First-principles data

formula & system & functional & remark & length of the new C-Al bond in the product [Å] \\
\hline
fluorine-passivated α-Al$_2$O$_3$(0001) with 10.2 fluorine atoms per nm² & ligand transfer F* + B(CH3)3 → CH3* + BF(CH3)2, which hands CH3 to a top Al atom (originally bonded to 2 O and 2 F), 1.37 nm² cell & r2SCAN+rVV10 & the starting site has a lower form & 1.91 \\